DFT results

We ran r²SCAN on ScIrNiGa (P6₃mc) and found that its energy of formation is -0.68 eV/atom.

We ran r²SCAN on V₂FeGa (Ama2) and found that its volume is 12.4 Å³/atom.

When MgSn₃S₄ (R3̄m) is calculated with GGA-PBEsol, the bulk modulus is 64 GPa.

When MgCo₂Pb (P4/mmm) (on the lattice of MgCo2Sn) is calculated with MACE-MPA-0 (machine-learned potential), the bulk modulus is 162 GPa.

When SbPbF₇ (P1̄) (at 4 GPa) is calculated with r²SCAN+rVV10, the mean electron mass is 1.09 m_e.

We ran r²SCAN on Co₄AgIr (P4/mmm) and found that its density is 11.67 g/cm³, its mean distance to the nearest neighbour is 2.511 Å, its lattice constant a is 2.637 Å, its lattice constant c is 10.97 Å and its mean distance from the Ir site to its 12 nearest neighbours is 2.623 Å.

We ran r²SCAN on Cd₅Cu (P4/mmm) and found that its volume is 19.8 Å³/atom.

When TiCoGa₂ (Cmcm) (on the lattice of ZrCoGa2) is calculated with vdW-DF2, the density of states within about 0.2 eV of the Fermi level is 0.702 states/eV per atom.

We ran rVV10 on ZrCr₂Se₈ (P3̄m1) and found that its volume is 27.0 Å³/atom.

When TiCoSi (Pnma) is calculated with r²SCAN, the longest distance from Co to its first shell of neighbours is 2.331 Å.

When ScPb₂TaO₆ (P2₁/c) is calculated with GGA-PBEsol, the transverse speed of sound in a polycrystal is 2.705 km/s and the elastic Debye temperature is 381.9 K.

When LiO2Br (Cmcm) (on the lattice of LiO2Cl) is calculated with rev-vdW-DF2, the elastic Debye temperature is 324.7 K.